Formula	Space group	Method	Remark	Energy of mixing ΔE_mix (reference states: SrS₃ and SrO₃, both in space group Aea2) [meV per atom]
O₂SSr	No. 41	r2SCAN	doubtful: the cell and its end members may not have kept one structure	-620.8
O₅SSr₂	No. 5	MS1	doubtful: the cell and its end members may not have kept one structure	-256.8